Computed values

Calculations on ordered In$_{0.75}$Al$_{0.25}$Sb$_{0.5}$As$_{0.5}$ (R3m) (+2.4% equibiaxial strain in (0001), other strain components zero) with BEEF-vdW yield a DOS within ~0.2 eV of E$_{F}$ of 0.052 states/eV per atom, an elastic strain energy of 10.70 meV per atom and an average in-plane normal stress (+ tensile, − compressive) of 2.114 GPa.
With r²SCAN-L, we obtain for Fe$_{3}$V (Pm-3m) (under uniaxial strain of +1% in the [111] direction, other dimensions fixed) (remark: doubtful) a DOS within ~0.2 eV of E$_{F}$ of 0.996 states/eV per atom, an average band velocity magnitude at E$_{F}$ of 2.293 10⁵ m/s, a spin polarization near the Fermi level of -85.53 %, a highest spin magnetic moment among all atomic sites of 2.160 Bohr magnetons, an elastic strain energy of -0.589 meV per atom and a uniaxial stress (tension positive) of 0.721 GPa.
With DFT-HSE06, we obtain for TiScB$_{4}$ (Immm) a DOS within ~0.2 eV of E$_{F}$ of 0.170 states/eV per atom.
With DFT-r2SCAN, we obtain for rhombohedral Ni$_{3}$C (under uniaxial strain of +2% in the [11-20] direction, other dimensions fixed) a DOS within ~0.2 eV of E$_{F}$ of 0.627 states/eV per atom, an elastic strain energy of 3.406 meV per atom and a uniaxial stress (tension positive) of 5.577 GPa.